Be on C's site in 4H-SiC (space group P63mc) (on the quasi-cubic site of C, net spin 2 μB at charge +2 and 3 μB at charge +1, in a metastable form at charge +2) was studied in DD-r2SCAN (remark: it has rearranged away from the named sites; one charge is never the lowest (negative U); one vibration describes it poorly; such values missed their lab check), where its Huang Rhys factor (charge +2, from the geometry of charge +1) equals 19, its effective phonon energy (charge +2, along the +2/+1 configuration coordinate) equals 51 meV, its Huang Rhys factor (charge +1, from the geometry of charge +2) equals 15, its effective phonon energy (charge +1, along the +2/+1 configuration coordinate) equals 76 meV and its emission width at 0 K (electron capture at charge +2) equals 0.29 eV.
the reaction Ir(CH2CHCH2)(CH2CHCH)* → Ir(CH2CHCH2)* + CH2CHCH* on Si-terminated IrSi(011) (axes b < a < c) was studied in optB88-vdW//rev-vdW-DF2 (remark: the same calculation in rev-vdW-DF2 missed its lab check; the barrier may be too low, as DFT didn't follow the whole path), where its activation barrier from the adsorbed reactant equals 0.34 eV.
substitutional point defect N_B in an unsupported h-BN monolayer was studied in HSE06 (remark: such sites, shapes and spins missed their lab check), where its net spin moment (charge +1) equals 1 μB, its net spin moment (charge 0) equals 0.0 μB and its net spin moment (charge -1) equals 1 μB.
The etch step (*NH)2(*O)SiF + HCl(g) → (*NH)2SiClF + *OH (HCl breaking the Si-O back bond; NH in place of two of the site's O neighbours) on α-cristobalite SiO2(101) with 4.9 single silanols per nm² (1.63 nm² cell) was studied in r2SCAN+rVV10 (remark: charges from the smooth valence density), where its Bader charge of the reacting O atom at the transition state equals -1.57 e, its Bader charge of the reacting Si atom at the transition state equals 3.13 e, its Bader charge of the reacting Cl atom at the transition state equals -0.71 e and its Bader charge of the reacting H atom at the transition state equals 0.69 e.
Within LAK on r2SCAN geometries, SiGe (space group F-43m) doped with 8.7×10²⁰ cm⁻³ Sb occupying 3.7% of the Si sublattice (ordered alloy, periodic dopants in charge state q = 0, undoped lattice parameters from r2SCAN, w/o SOC) (remark: not checked against measurements) is found to have a Fermi level above the conduction band edge of 0.252 eV.
dissociative ionization of gas-phase IrCl2Br by electron impact to give IrCl2⁺ + Br + 2e⁻ was studied in ωB97M-V//ωB97X-D3(BJ) (remark: not checked against measurements), where its thermochemical threshold energy at 0 K equals 11.88 eV.
gaseous CoCl2(C2H4) (name: dichloro(ethylene)cobalt) was studied in ωB97M-V//ωB97X-D3(BJ), where its Co 3d share of the orbital emptied by vertical ionization equals 81 %, its Cl 3p share of the orbital emptied by vertical ionization equals 15 % and its root-mean-square radius of the orbital emptied by vertical ionization equals 1.2 Å.
Within r2SCAN, an O atom (bonded to 2 Ga and 1 Zn; 2.76 Å from the defect) at an O vacancy holding one H (charge +1; as H on metal; the missing O was bonded to 1 Ga and 2 Zn; nearest metals Ga at 1.6 Å, Zn at 2.0 Å, Zn at 2.1 Å, Zn at 3.4 Å and Ga at 3.6 Å) in low-density amorphous InGaZnO4 (5.24 g/cm³) (remark: such values missed their lab check; a learned potential made the glass) is found to have a quadrupole coupling C_Q of ¹⁷O of 5.35 MHz and a field-gradient asymmetry η of 0.62.
Within ωB97X-D3(BJ), the gas-phase ligand exchange Rh(CH2CHCHCH2)Cp + AlCl3 → Rh(CH2CHCHCH2)Cl + AlCpCl2 is found to have a reaction entropy at 298 K and 1 bar of 34.1 J/(mol K) and a zero-point contribution to the reaction enthalpy of -1.1 kJ/mol.
Within DD-RSH-CAM, Ti_i in diamond cubic silicon (space group Fd-3m) (remark: a lower state may be missing; this method missed its lab check) is found to have a lowest stable charge of 0.00 e.
An O atom (bonded to 3 In and 1 Ga; 2.48 Å from the defect) at an O vacancy holding two H (charge +2; as one H on metal and a hydroxyl; the missing O was bonded to 3 In; nearest metals In at 1.9 Å, In at 2.1 Å, In at 2.3 Å, In at 3.1 Å and Ga at 3.3 Å) in In-Ga-Zn oxide (amorphous, 2:1:1 metal atomic ratio) was studied in r2SCAN (remark: not checked against measurements; a learned potential made the glass; without the cell's charged background, about 0.2 eV higher per unit of positive charge; with the core hole its sign may differ), where its initial-state O 1s binding-energy shift (relative to its element's mean in the defect-free film) equals 0.50 eV and its initial-state O 1s binding-energy shift (relative to the same atom without the defect) equals 0.81 eV.
the aqueous cleavage of the Si-C bond of Si(CH3)3-CH3 (a cluster model of a low-k organosilicate) by HF (3 further explicit waters, etchant at 1 mol/L, direct path with no adduct) was studied in ωB97M-V/SMD//B3LYP-D4 (remark: this method missed its lab check; the change with temperature is unreliable), where its Gibbs energy barrier at 80 °C (largest rise from the reactants or any minimum reached first) equals 169.7 kJ/mol and its log10 of the Eyring rate per bond in s⁻¹ (80 °C, 1 mol/L of etchant) equals -12.2.
An O atom (neighbours Zn at 1.93 Å (which has 4 O), Zn at 1.96 Å (4 O), In at 2.12 Å (5 O); 2.46 Å from the defect) at interstitial H (charge -1; as H on metal; nearest metals Zn at 1.6 Å, Zn at 1.7 Å, Zn at 2.7 Å, Zn at 2.8 Å and In at 2.8 Å) in a-InZnO (In:Zn = 1:5) was studied in r2SCAN (remark: not checked against measurements; a learned potential made the glass; usually not the lowest form at this charge; without the cell's charged background, about 0.2 eV higher per unit of positive charge; with the core hole its sign may differ), where its initial-state O 1s binding-energy shift (relative to its element's mean in the defect-free film) equals -0.34 eV and its initial-state O 1s binding-energy shift (relative to the same atom without the defect) equals -0.97 eV.
Within r2SCAN, the V_O+H complex in a-InZnO with In:Zn = 1:2 (defect charge +1, H bridging two Zn at 1.63 and 1.72 Å, H to nearest O 2.74 Å) (remark: a learned potential made the glass; this method's wavenumbers just missed their lab check) is found to have a highest harmonic wavenumber of H of 1493 cm-1 and a Bader charge of H of -0.41 e.
Intact adsorbed NH2 on bare Ir(111) (coverage 0.98 per nm²) was studied in r2SCAN on r2SCAN+rVV10 geometries, where its work function with the adsorbate equals 4.96 eV.
Within HSE06, monoclinic Hf0.5Zr0.5O2, space group P21/c, with Ti substituted on 9.38% of the cation sublattice (0 GPa, Zr15Hf14Ti3O64 quasirandom supercell, single configuration) (remark: not checked against measurements) is found to have a calculated band gap (counting any defect levels) of 4.73 eV.
beta-MgPd3 (space group Pm-3m) (r2SCAN structure) was studied in LAK, where its product ρλ of resistivity and mean free path (constant mean free path) equals 8.62 ×10⁻¹⁶ Ω m².
Experimentally, W (Pm-3n) has a = 5.049 Å (β, A15, 293 K). tungsten (space group Pm-3n) was studied in r2SCAN, where its lattice constant a equals 5.061 Å.
ZrO2 (polar orthorhombic Pca2₁) doped with Sr on 3.12% of the cation sublattice and charge-balanced by vacancies on 1.56% of O sites (film orientation (001), +3% biaxial strain, Zr31SrO63 simulation cell, one quasi-random structure) was studied in r2SCAN+rVV10 (remark: not checked against measurements), where its lattice constant a equals 5.440 Å, its lattice constant b equals 5.218 Å and its lattice constant c equals 5.024 Å.
HfCl4 adsorbed on bare Mo(110) (1.12 nm² cell, gas at 10 Pa) was studied in transition-state theory on rev-vdW-DF2//r2SCAN+rVV10 (remark: this method missed its lab check on desorption), where its log10 of the equilibrium fractional coverage by the intact molecule, ignoring reactions (250 °C) equals 0.0.
thermal ALD of Ru on Ru(0001) using (ethylbenzene)(1,3-cyclohexadiene)Ru(0) followed by NH3 (doses: 10 Pa for 2 s then 100 Pa for 10 s, with 5 s purges, PhEt: ethylbenzene, chd: 1,3-cyclohexadiene) was studied in a mean-field microkinetic model on r2SCAN+rVV10//rev-vdW-DF2 (worse than guessing on published processes) (remark: this model missed its lab check; the model has no sink for the precursor's carbon, so any that stays limits growth; no growth of Ru, with solid C favoured; that may be false, as this functional puts deposition too far uphill), where its net Ru growth per cycle (200 °C) equals 0.00 atoms/nm², its net Ru growth per cycle (300 °C) equals 0.00 atoms/nm² and its net Ru growth per cycle (400 °C) equals 0.00 atoms/nm².
Within scalar-relativistic PBE0, an isolated pair of neutral Li and Tc atoms (lowest electronic state found, head-on collision, by centre-of-mass energy) (remark: not checked against measurements) is found to have a distance of closest approach (at 1000 eV) of 0.3183 Å and a distance of closest approach (at 3000 eV) of 0.1842 Å.
a slab model of the tetragonal ZrO2 (101) surface (P42/nmc, free-standing, 5 cation layers) (indexed with a = 3.6 Å, b = 3.6 Å, c = 5.2 Å, (1×2) surface cell, unpassivated) was studied in one-shot HSE06 on r2SCAN+rVV10 orbitals and geometries (remark: not checked against measurements), where its surface energy (mean of both faces) equals 1.12 J/m², its energy relative to the bulk monoclinic (P21/c) phase equals 415.7 meV per cation and its energy of the crystal that it was cut from relative to the bulk monoclinic (P21/c) phase equals 96.6 meV per cation.
Within ωB97M-V//ωB97X-D3(BJ), gaseous Ti(C5Me5)⁺ (triplet, cation of: (pentamethylcyclopentadienyl)titanium) (remark: the singlet is spin-contaminated, so the true gap is probably about twice this) is found to have an electronic energy of the singlet relative to the triplet of 0.36 eV.
Cu(P(CH3)3)(acac)* → Cu(acac)* + P(CH3)3* on the Cu(111) surface (acac: acetylacetonate) was studied in rev-vdW-DF2 (remark: this method puts whole depositions too far uphill), where its reaction energy (each species adsorbed separately) equals -0.07 eV.
one Au atom on a free-standing pristine PtSe2 monolayer with the octahedral 1T structure (adsorption site, 48-atom periodic sheet) was studied in HSE06+rVV10 on r2SCAN+rVV10 geometries (remark: the spin state depends on the k-mesh), where its highest filled level relative to the vacuum (on the atom's side) equals -5.33 eV and its lowest empty level relative to the vacuum (on the atom's side) equals -4.75 eV.
Within r2SCAN, a Ga atom (neighbours O at 1.87, 1.88, 1.88, 1.99 and 2.07 Å; nearest metal Ga at 2.86 Å; 2.16 Å from the defect) at an O vacancy (charge +1; the missing O was bonded to 4 Ga; nearest metals Ga at 1.8 Å, Ga at 2.2 Å, Ga at 2.2 Å, Ga at 2.3 Å and Ga at 3.4 Å) in Ga2O3 (amorphous) (remark: a learned potential made the glass; this form is never the stable one in HSE06) is found to have a net s spin on the atom (in its PAW sphere) of 0.002 electrons, a net p spin on the atom (in its PAW sphere) of 0.001 electrons and a net d spin on the atom (in its PAW sphere) of 0.003 electrons.
Within r2SCAN-D4//ωB97X-D3(BJ), the gas-phase ion-pair formation e⁻ + SiH3(SMe) → SiH3⁺ + SMe⁻ + e⁻ (remark: not checked against measurements) is found to have a thermochemical threshold energy at 0 K of 10.02 eV.
Within LAK on r2SCAN geometries, an O atom (bonded to 1 In and 3 Zn; 3.03 Å from the defect) at an O vacancy holding two H (charge 0; as two H on metals; the missing O was bonded to 2 In and 1 Ga; nearest metals In at 1.8 Å, Ga at 1.8 Å, In at 2.3 Å, Ga at 3.1 Å and Ga at 3.2 Å) in In-Ga-Zn oxide (amorphous, 1:3:2 metal atomic ratio) (remark: such values missed their lab check; a learned potential made the glass) is found to have a quadrupole coupling C_Q of ¹⁷O of -2.58 MHz.
Within CCSD(T)//ωB97X-D3(BJ), the gas-phase dissociative ionization e⁻ + SiMe2(SMe) → SiMe2 + SMe⁺ + 2 e⁻ (remark: not checked against measurements) is found to have a thermochemical threshold energy at 0 K of 11.88 eV.
gaseous WCl5(SMe2)⁻ (triplet, anion of: pentachloro(dimethyl sulfide)tungsten) was studied in PBE0-D3(BJ)//ωB97X-D3(BJ) (remark: the singlet is spin-contaminated, so the true gap is probably about twice this), where its electronic energy of the singlet relative to the triplet equals 0.32 eV.
O interstitial in amorphous In-Ga-O (In:Ga = 1:2) (site with a peroxo group for q = 0, binding Ga (1.95 Å) and In (2.20 Å) through one O, Ga (2.02 Å) and In (2.17 Å) through the other) was studied in r2SCAN (remark: a learned potential made the glass; not checked against measurements, and a related check on crystals missed; one site in one model), where its transition level above valence band (0/-2) equals 0.98 eV.